At the DFT-LDA level, Mo2S3Se [P21/m] (remark: doubtful: it includes the strain energy of another functional's geometry) shows an enthalpy of formation of -1.0 eV atom⁻¹.
At the r²SCAN level, W3TaS5Se3 [P3m1] (remark: doubtful: it includes the strain energy of another functional's geometry) shows an enthalpy of formation of -0.8 eV atom⁻¹.